Simulation summary

* a-InGaZnO₄ (cooling rate 270 K/ps), Ga atom (bonded to 4 O; 3.34 Å from the defect) at an O vacancy (charge +2; the missing O was bonded to 1 In, 1 Ga and 2 Zn; nearest metals In at 2.4 Å, Zn at 2.4 Å, Ga at 2.6 Å, Zn at 3.0 Å and Zn at 3.2 Å): HSE06 on r2SCAN geometries (remark: such values missed their lab check; a learned potential made the glass) quadrupole coupling C_Q of ⁷¹Ga 27.9 MHz